Calculated properties

| Crystal | Symmetry | System | Theory | Remark | Result |
|---|---|---|---|---|---|
| orthorhombic HfZr2Rh2NiAl3(010) slab | Amm2 | 6.1 Å film | DFT-r2SCAN | doubtful | density of states N(E) averaged over approximately E_F ± 0.2 eV 0.947 states/eV per atom |
| MgYCu2 | Fm-3m | (110) surface, 9.3 Å film | DFT-r2SCAN | - | density of states N(E) averaged over approximately E_F ± 0.2 eV 0.723 states/eV per atom |
| monoclinic niobium tungsten tin sulfide (NbWSnS6) | Cm | - | r2SCAN+D3(BJ)-ATM | - | density of states N(E) averaged over approximately E_F ± 0.2 eV 0.345 states/eV per atom |
| orthorhombic scandium titanium nitride (ScTi2N2) | Immm | (010) surface, 8.2 Å film | DFT-r2SCAN | - | density of states N(E) averaged over approximately E_F ± 0.2 eV 0.610 states/eV per atom |
| tetragonal neptunium selenide (Np2Se5) | P42/nmc | (001) surface, 10.3 Å film | DFT-HSE06 | - | density of states N(E) averaged over approximately E_F ± 0.2 eV 0.134 states/eV per atom; near-E_F spin polarization 31.54 % |
| monoclinic Sn6AsTe3S2(010) slab | C2/m | 19.1 Å film | vdW-DF-cx | - | density of states N(E) averaged over approximately E_F ± 0.2 eV 0.332 states/eV per atom |
| TiSiSb | - | (100) surface slab, about 9 Å thick (on the ordered crystal's own axes) | DFT-PBEsol | - | density of states N(E) averaged over approximately E_F ± 0.2 eV 0.730 states/eV per atom |
| orthorhombic zirconium iron nitride (Zr3FeN) | Cmcm | - | r2SCAN+rVV10 | - | density of states N(E) averaged over approximately E_F ± 0.2 eV 0.600 states/eV per atom |
| tetragonal Mg-La-Pd compound Mg2LaPd2(100) slab | I4/mmm | 8.2 Å film | r2SCAN+SOC | - | density of states N(E) averaged over approximately E_F ± 0.2 eV 0.447 states/eV per atom |
| tetragonal Pt-Cu compound PtCu3(100) slab | I4/mmm | 3.7 Å film | rev-vdW-DF2 | doubtful | density of states N(E) averaged over approximately E_F ± 0.2 eV 0.531 states/eV per atom |
| LaNiIn | P-62m | (10-10) surface, 6.4 Å film | GAM | - | density of states N(E) averaged over approximately E_F ± 0.2 eV 0.920 states/eV per atom |
| Be-Re compound Be2Re | - | (10-10) surface slab, about 11 Å thick, with Hf for the outermost Be | DFT-HSE06 | - | density of states N(E) averaged over approximately E_F ± 0.2 eV 0.381 states/eV per atom |